Simulation summary

According to DFT-r2SCAN, BeLiP(001) (P4/nmm, tetragonal) has an ionization potential (IP) of 3.22 eV.
According to r²SCAN+rVV10, CuKNa2O2(100) (I4mm, tetragonal) has an ionization potential (IP) of 2.91 eV.
At the r²SCAN+rVV10 level, CuIO2Sr2(001) (Pmmn, orthorhombic) shows an ionization potential (IP) of 4.50 eV.
At the r²SCAN+rVV10 level, Ag3CsTe2(001) (C2/m, monoclinic) shows an ionization potential (IP) of 2.35 eV.
At the DFT-r2SCAN level, the (11-20) surface of B4AsP3 (P3m1) shows an ionization potential (IP) of 5.45 eV.
At the DFT-r2SCAN level, the (100) surface of AlTaO4 (I41md) shows an ionization potential (IP) of 7.99 eV.
At the r²SCAN+rVV10 level, CeHN3Th(11-20) (P3m1, trigonal) shows an ionization potential (IP) of 3.26 eV.
According to DFT-r2SCAN, the (11-20) surface of BP (P63mc) has an ionization potential (IP) of 5.63 eV.
At the r²SCAN+rVV10 level, I5In3Sn(0001) (P-3m1, trigonal) shows an ionization potential (IP) of 5.89 eV.
At the r²SCAN+rVV10 level, CrO5Si(010) (Cmc21, orthorhombic) (spin-paired calculation) shows an ionization potential (IP) of 9.06 eV.
At the vdW-DF-cx level, O3SnTl2(203) (C2/m, monoclinic) shows an ionization potential (IP) of 4.84 eV.
According to r²SCAN+rVV10, the (111) surface of K2CaRuH6 (Fm-3m) has an ionization potential (IP) of 2.13 eV.
At the DFT-r2SCAN level, CuGeLa3Se7(10-10) (P63, hexagonal) shows an ionization potential (IP) of 5.43 eV.
At the r²SCAN+rVV10 level, aluminium antimonate(100) (Cmmm, orthorhombic) shows an ionization potential (IP) of 8.07 eV.
According to r²SCAN+rVV10, O2Rb2Sn(010) (P21/c, monoclinic) has an ionization potential (IP) of 3.49 eV.
At the r²SCAN+rVV10 level, BeF3In(001) (Pnma, orthorhombic) shows an ionization potential (IP) of 6.02 eV.